Ga3RuY (Pm-3m) / r2SCAN+rVV10 / energy of formation -0.64 eV/atom
Mg4TiN4 (P-1) / r2SCANh / energy of formation -1.19 eV/atom
CrAu7 (Fm-3m) / r2SCAN / energy of formation -0.02 eV/atom
Ga2SnTe (I-42d) / r2SCAN+rVV10 / energy of formation -0.17 eV/atom
Mn2NZn (Cmcm) / r2SCAN / energy of formation -0.39 eV/atom
Cu4Ga3Hg8IrS16 (I-4) / r2SCAN / energy of formation -0.36 eV/atom
γ-O8Pb3V2 / r2SCAN / energy of formation -2.06 eV/atom; vs measured: O8Pb3V2 (P21/c): formation enthalpy -2374 kJ/mol (298 K)
Al4C4Hf (P-3m1) / revTPSS / energy of formation -0.35 eV/atom
Ho10SbTe11 (P-1), NSP calculation / r2SCAN+rVV10 / energy of formation -1.60 eV/atom
Ti3Ge2 (P4/mbm) / PBEsol / energy of formation -0.72 eV/atom
Se4SnZr (P-3m1) / r2SCAN / energy of formation -1.00 eV/atom
CuPbAs (P4/nmm) / r2SCAN / energy of formation 0.03 eV/atom